Simulation summary

barium lanthanum manganese sulfide (BaLa2MnS5) in I4/mcm, No. 140, spins ferromagnetic by SOGGA (remark: doubtful: it includes the strain energy of another functional's geometry) => heat of formation -1.84 eV atom⁻¹
CuSnCl3 in Pm by SOGGA => heat of formation -0.75 eV atom⁻¹
SrPdSn3 intermetallic in I4mm, No. 107 by PET-OMat-S (machine-learned potential) => heat of formation -0.58 eV atom⁻¹
C6HfNbSi4 in Cm, No. 8 by DFT-LDA (remark: doubtful: it includes the strain energy of another functional's geometry) => heat of formation 0.03 eV atom⁻¹
CoSn8 intermetallic in P-62m, No. 189 by r²SCAN+rVV10 => heat of formation 0.12 eV atom⁻¹
Mn3CoPtNi5 intermetallic in Pm, No. 6 by GGA-PBEsol => heat of formation 0.01 eV atom⁻¹
Ge3PO4F3 in P1 by HSE (remark: doubtful: it includes the strain energy of another functional's geometry) => heat of formation -1.97 eV atom⁻¹
Pd9CuSn2 intermetallic in P4/mmm, No. 123 by DFT-LDA (remark: doubtful: it includes the strain energy of another functional's geometry) => heat of formation -0.33 eV atom⁻¹